| formula | space group | functional | remark | result |
|---|---|---|---|---|
| Cd<sub>4</sub>Se<sub>3</sub>S | P-43m, #215 | GW (G₀W₀@HSE06) | - | calculated band gap 2.07 eV |
| CoBaTeO<sub>6</sub> | P312, #149 | HSE06 hybrid DFT | the magnetic order is undecided | largest atomic moment 0.93 μB; magnetisation 0.00 T; lead of parallel spins over the best other order 0.0 meV per magnetic atom |
| Rh<sub>2</sub>Sr<sub>2</sub>Si | C2/c, #15 | r2SCAN meta-GGA | - | bulk modulus 60 GPa |
| Cr<sub>3</sub>AlMn<sub>2</sub>Se<sub>8</sub> | R-3m, #166 | r²SCAN+rVV10 | - | volume 21.4 Å³ per atom |
| Al<sub>2</sub>Zr<sub>3</sub>N | P4<sub>1</sub>32, #213 | r2SCAN meta-GGA | - | shear modulus 92 GPa; Young's modulus 228 GPa |
| PtSe | P4<sub>2</sub>/mmc, #131 | HSE06 hybrid DFT | - | calculated band gap 0.99 eV |
| RuTiSr<sub>2</sub>O<sub>6</sub>(001) slab | P4/mmm, #123 | r2SCAN meta-GGA | - | surface energy 1.25 J/m² |
| Mn<sub>13</sub>Ge<sub>2</sub>(1-10) slab | P-1, #2 | r2SCAN meta-GGA | - | work function 3.60 eV |